First-principles data

crystal	symmetry	case	functional	remark	electron effective mass [m₀]
KGdSeS	P2/m	-	DFT-r2SCAN	doubtful	0.52
C7H10O5	P21	at 6 GPa	GLLB-SC	-	5.09
C20H17N3O3	P1	at 1.5 GPa	rVV10	doubtful	4.23
ε-TeI4	-	+1.2% biaxial strain in the (001) plane	rev-vdW-DF2	-	0.85
C10H12O8	P-1	at 2 GPa	HLE16	doubtful	8.69
Li2CdSiTe4	I-42m	-	vdW-DF-cx	-	0.15
ordered W0.5Mo0.5O3	R3m	-	DFT-PBEsol	-	0.82
Al6N5As	R3	-	TASK	-	0.29